## cubic copper (Cu) in Fm-3m, atomic silicon adsorbed on the (111) surface, unreconstructed, with the A step (close-packed, with a square microfacet), on the vicinal (557) surface with terraces 12.4 Å wide, one Si per 7.6 Å of step, with Si in the terrace's middle, in an hcp hollow, bonded to 3 Cu of the terrace
r²SCAN+rVV10 on rescaled PBEsol geometries results
remark: not checked against measurements
relative energy ΔE with respect to the most favorable terrace site: 0.03 eV